| compound | symmetry | system | expt. | method | remark | result |
|---|---|---|---|---|---|---|
| NbPt2 | I4/mmm, #139 | (1 1 0) surface plane, slab thickness = 11.9 Å | - | PBEsol | - | work function 4.92 eV |
| cadmium sulfide | R3m, #160 | (11-20) surface plane, slab thickness = 8.2 Å | CdS (P63mc): electron affinity 4.5 eV (approximate value) | r2SCAN | - | electron affinity 4.13 eV |
| Ag4Al3 | Cm | - | - | vdW-DF-cx | - | density of states within about 0.2 eV of the Fermi level 0.312 states/eV per atom |
| Sn4PtS3Se7 | Cm, #8 | - | - | r2SCAN+rVV10 | - | theoretical band gap 1.11 eV |
| CdZn2S3 | Cm, #8 | neutral sulfur-site vacancy (site 6 of 6), 36-atom simulation cell | - | r2SCAN | - | mean outward shift of the defect site's first shell of neighbours -0.299 Å; largest shift of a host atom 0.558 Å |
| Ti5Ni3 | P4/mmm, #123 | (1 1 0) surface plane, slab thickness = 8.4 Å | - | HISS | doubtful: it includes the strain energy of another functional's geometry | surface energy 1.95 J/m2 |
| FeAg2ZnO4 | P2/m, #10 | neutral silver-site vacancy (site 1 of 2), 32 atoms per supercell, pure elements as reference | - | r2SCAN+rVV10 | doubtful: it includes the strain energy of another functional's geometry | defect formation energy 1.36 eV |
| CsAu2P | Cmcm, #63 | (0 1 0) surface plane, slab thickness = 14.4 Å | - | HSE06 | - | ionization energy 3.46 eV |
| Sc3Rh2In3 | P-62m, #189 | aluminum substitutional on indium, 1-in-9 replacement | - | rev-vdW-DF2 | - | density of states within about 0.4 eV of the Fermi level 0.639 states/eV per atom |
| CaLa2ZrO6 | R-3, #148 | (11-20) surface plane, slab thickness = 6.0 Å | - | r2SCAN | - | theoretical band gap 3.82 eV |
| La4PdZn | P4/mcc, #124 | (1 0 1) surface plane, slab thickness = 7.0 Å | - | PBEsol | - | density of states within about 0.2 eV of the Fermi level 1.376 states/eV per atom |
| Ni7Cu2 | P-62m, #189 | (10-10) surface plane, slab thickness = 11.7 Å | - | HSE06 | - | theoretical band gap 0.00 eV |